{"compound": "ordered Cs2CuP0.5Sb0.5", "space_group": "Amm2, orthorhombic", "method": "GGA-PBEsol", "isotropic aggregate V_S [km/s]": 1.179, "Debye temperature from elastic constants [K]": 120.6}
{"compound": "intermetallic CdCrRh4Ga2", "space_group": "P4/mmm, tetragonal", "method": "GGA-PBEsol", "isotropic aggregate V_S [km/s]": 2.652, "Debye temperature from elastic constants [K]": 367.9}
{"compound": "Li2TaBiO6", "space_group": "R3", "method": "GGA-PBEsol", "isotropic aggregate V_S [km/s]": 3.301, "Debye temperature from elastic constants [K]": 488.1}
{"compound": "ordered Sn0.2Si0.8", "space_group": "Imm2, orthorhombic", "method": "r²SCAN", "isotropic aggregate V_S [km/s]": 4.086, "Debye temperature from elastic constants [K]": 475.5}
{"compound": "Li2HgSiSTe3", "space_group": "Cm", "method": "GGA-PBEsol", "isotropic aggregate V_S [km/s]": 1.540, "Debye temperature from elastic constants [K]": 171.3}
{"compound": "intermetallic RuPt4Ni3", "space_group": "I4/mmm, tetragonal", "method": "GGA-PBEsol", "isotropic aggregate V_S [km/s]": 2.622, "Debye temperature from elastic constants [K]": 369.8}
{"compound": "intermetallic TiPt4Cu", "space_group": "F-43m, cubic", "method": "GGA-PBEsol", "isotropic aggregate V_S [km/s]": 2.376, "Debye temperature from elastic constants [K]": 314.8}
{"compound": "intermetallic Y2PdMn3Ga4", "space_group": "P-4m2, tetragonal", "method": "GGA-PBEsol", "isotropic aggregate V_S [km/s]": 2.153, "Debye temperature from elastic constants [K]": 277.7}
{"compound": "LaIrSbO6", "space_group": "P-31m, trigonal", "method": "MACE-MPA-0 (machine-learned potential)", "isotropic aggregate V_S [km/s]": 2.466, "Debye temperature from elastic constants [K]": 339.0}
{"compound": "intermetallic Ti2WMn3", "space_group": "P4/mmm, tetragonal", "method": "GGA-PBEsol", "isotropic aggregate V_S [km/s]": 3.224, "Debye temperature from elastic constants [K]": 458.8}
{"compound": "AsNO", "space_group": "I212121, orthorhombic", "method": "HSE06", "isotropic aggregate V_S [km/s]": 2.880, "Debye temperature from elastic constants [K]": 383.9}
{"compound": "zirconium chromium arsenide (ZrCrAs)", "space_group": "Pnma, orthorhombic", "method": "r²SCAN", "isotropic aggregate V_S [km/s]": 3.432, "Debye temperature from elastic constants [K]": 441.7}
{"compound": "ordered CdAlSi0.5Ge0.5O4F", "space_group": "C2, monoclinic", "method": "GGA-PBEsol", "isotropic aggregate V_S [km/s]": 3.193, "Debye temperature from elastic constants [K]": 479.8}
{"compound": "ScHOSe", "space_group": "P21/m, monoclinic", "method": "GGA-PBEsol", "isotropic aggregate V_S [km/s]": 2.631, "Debye temperature from elastic constants [K]": 364.9}
{"compound": "intermetallic Cr3Ir13", "space_group": "Amm2, orthorhombic", "method": "r²SCAN", "isotropic aggregate V_S [km/s]": 3.271, "Debye temperature from elastic constants [K]": 447.9}
{"compound": "radium oxide (RaO)", "space_group": "F-43m, cubic", "method": "r²SCAN", "isotropic aggregate V_S [km/s]": 1.060, "Debye temperature from elastic constants [K]": 117.2}